{"formula": "a-InGaZnO₄ at a low density of 5.53 g/cm³", "case": "no defects, quench #7", "xc": "HSE06 ΔSCF on r2SCAN geometries", "remark": "such values missed their lab check; a learned potential made the glass", "Δ(ΔBE) vs. crystalline In₂O₃ (mean O 1s BE minus mean In 3d BE) [eV]": 0.00, "shift of the average ΔBE (O 1s − Ga 2p) from its value in crystalline β-Ga₂O₃ [eV]": -0.32, "Δ(ΔBE) vs. crystalline ZnO (mean O 1s BE minus mean Zn 2p BE) [eV]": -0.36}